Calculated properties

Calculations on AlInZr8 in P4/m with PBEsol yield an energy of formation of -0.19 eV per atom.
Calculations on AgAuBaTe2 in Cmme with PET-OMAD-S (machine-learned potential) yield an energy of formation of -0.64 eV per atom.